First-principles data

Compound; Symmetry; Theory; Result
SrNb3O6; P-6; r2SCAN; "density 5.37 g/cm³; energy above competing phases 84 meV/atom; cohesive energy 6.61 eV/atom; states at Fermi level 0.19 per eV per atom"
WMoO6; No. 11; r2SCAN+rVV10; volume 12.3 Å³/atom